Task: estimate the LAK on r²SCAN geometries result for a Ga atom (bonded to 4 O; 1.92 Å from the defect) at an O vacancy (charge +2; the missing O was bonded to 1 In, 2 Ga and 1 Zn; nearest metals Ga at 1.9 Å, Ga at 2.0 Å, Zn at 2.1 Å, In at 2.5 Å and Zn at 3.7 Å) in low-density non-crystalline InGaZnO4 (mass density 5.24 g/cm³) (remark: such values missed their lab check; a learned potential made the glass; includes a lasting rearrangement of the glass).
Answer: gallium-71 quadrupolar coupling C_Q 11.8 MHz

Task: estimate the r2SCAN result for the hydrogen interstitial in Os [P6_3/mmc, No. 194] (H at its preferred site, with 6 Os in its coordination shell).
Answer: nearest H–Os separation 1.96 Å and separation of the hydrogen atom from the closest ideal H-neighboring osmium lattice site 1.92 Å

Q: What does binary-encounter-Bethe (BEB) theory on Hartree-Fock orbitals with an ωB97M-V threshold give for gaseous MoCl3 (name: molybdenum trichloride) (remark: not checked against measurements; Hartree-Fock's electronic state may differ from DFT's)?
A: The ⟨σ_ion v⟩ for Maxwellian electrons at kT_e = 2 eV is 2.7e-16 m³/s, the ⟨σ_ion v⟩ for Maxwellian electrons at kT_e = 3 eV is 2.4e-15 m³/s, the ⟨σ_ion v⟩ for Maxwellian electrons at kT_e = 5 eV is 1.7e-14 m³/s and the ⟨σ_ion v⟩ for Maxwellian electrons at kT_e = 10 eV is 9.1e-14 m³/s.

Q: What does LAK on r²SCAN geometries give for a Ga atom (neighbours O at 1.82, 1.83, 1.87 and 1.87 Å; nearest metal Ga at 3.05 Å; 4.28 Å from the defect) at an O vacancy holding one H (charge 0; as H on metal; the missing O was bonded to 3 Ga; nearest metals Ga at 1.7 Å, Ga at 2.2 Å, Ga at 2.3 Å, Zn at 3.2 Å and Ga at 3.5 Å) in amorphous Ga-Zn oxide (Ga:Zn = 5:1) (remark: not checked against measurements; a learned potential made the glass; the isotropic part lacks core polarization; this form is never the stable one in HSE06)?
A: The a_iso for ⁶⁹Ga is 82.0 MHz, the ⁶⁹Ga hyperfine tensor eigenvalue closest to zero is 79.3 MHz, the ⁶⁹Ga HFC tensor principal value of intermediate magnitude is 79.4 MHz and the largest-magnitude principal component of the gallium-69 hyperfine interaction is 87.4 MHz.

Q: What does PBE0-D3(BJ)//ωB97X-D3(BJ) give for the dissociation of an isolated CoOCl2 molecule into CoOCl and Cl⁻ upon capture of a free electron (remark: not checked against measurements; the double hybrid and the other functionals disagree)?
A: The thermochemical onset at 0 K is -1.76 eV.

Q: What does r²SCAN+rVV10 give for one H2 molecule in amorphous SiO2 (low density) (saddle point at a single cell's diffusion bottleneck, whose center is 3.24 Å from the closest atom of the guest-free glass, closest contact d(H–O) = 2.95 Å) (remark: the glass is a bond-switching model; the top is approximate, as no saddle converged)?
A: The net AIM charge on the molecule is 0.00 e, the molecular bond distance d_mol is 0.744 Å, the largest shift in position of a host atom is 0.01 Å and the strain energy E_strain of the host glass is 0.00 eV.

Task: estimate the r2SCAN result for a Zn atom (bonded to 4 O; 3.63 Å from the defect) at an O vacancy holding two H (charge 0; as two H on metals; the missing O was bonded to 3 In and 1 Zn; nearest metals In at 2.1 Å, Zn at 2.3 Å, In at 2.5 Å, In at 2.6 Å and Zn at 3.4 Å) in amorphous In-Ga-Zn oxide (In:Ga:Zn = 1:1:2) (remark: not checked against measurements; a learned potential made the glass; includes a lasting rearrangement of the glass; with the core hole its sign may differ).
Answer: initial-state contribution to the Zn 1s binding energy shift from the average over Zn atoms in the defect-free film -0.30 eV and change in the atom's initial-state Zn 1s binding energy on introducing the defect -0.35 eV

Q: What does r²SCAN+rVV10 give for (Ca, Hf)-codoped w-AlN with Ca on 16.7% and Hf on 16.7% of cation sites ((0001) film, equibiaxial strain +2%, one SQS realization, cell contents Al32Ca8Hf8N48) (remark: not checked against measurements)?
A: The ε11^S (static, ⊥ c) is 10.00 and the clamped static relative permittivity along the c axis is 13.11.

Q: What does RPBE//rev-vdW-DF2 give for the loss of one H atom from adsorbed BH2F to the Mo(321) surface, leaving BHF* and H* (remark: not checked against measurements)?
A: The ΔE_rxn (species adsorbed separately) is -0.55 eV.

Q: What does HSE06 on r²SCAN+rVV10 geometries give for halite-type Ga0.75Sc0.25N with boron replacing 12.5% of the host cations (no applied stress, one SQS realization with cell contents Ga30Sc12B6N48) (remark: this method missed its lab check)?
A: The calculated bandgap energy (counting any defect levels) is 3.1 eV.

Task: estimate the rev-vdW-DF2//r²SCAN+rVV10 result for the reaction Hf* + MoF6(g) → [1 Mo in Hf's place, with 2 F adsorbed]* + HfF4(g) at a top Hf atom (originally bonded to 5 O) on pristine amorphous HfO2 surface (surface unit cell of 1.19 nm²) (remark: not checked against measurements; one patch of a glass that a learned potential made).
Answer: reaction energy of the conversion -3.38 eV

Q: What does HSE06 give for wurtzite GaN doped with Zn on 18.8% of cation sites and charge-compensated by vacancies on 6.25% of the N sites (no applied stress, one SQS realization with cell contents Ga39Zn9N45) (remark: this method missed its lab check)?
A: The calculated bandgap energy (counting any defect levels) is 1.7 eV.

Q: What does HSE06 give for copper adatom on free-standing monolayer hexagonal BN (remark: not checked against measurements)?
A: The binding energy of the free neutral atom to the sheet (positive if bound) is 0.04 eV.

Task: estimate the r²SCAN+rVV10 result for substitutional W–S vacancy complex, with W at the Mo site, in freestanding monolayer 2H-MoS2 (remark: not checked against measurements).
Answer: pair binding energy (neutral pair from neutral constituents, positive = bound) -0.02 eV

Q: What does r²SCAN+rVV10//rev-vdW-DF2 give for adsorbed Al(CH3)3 on Al/Sc-terminated Al3Sc(111) (remark: the same calculation in rev-vdW-DF2 missed its lab check on binding energies)?
A: The Gibbs free energy change on adsorption (harmonic) at 200 °C and 10 Pa is 0.18 eV, the Gibbs free energy change on adsorption (harmonic) at 300 °C and 10 Pa is 0.45 eV and the Gibbs free energy change on adsorption (harmonic) at 400 °C and 10 Pa is 0.72 eV.

Task: estimate the r2SCAN result for diffusion of the Ru_{Ta}-V_{Ta} complex in Ta [Im-3m, No. 229] (path: the lowest for long-range travel).
Answer: migration barrier 2.01 eV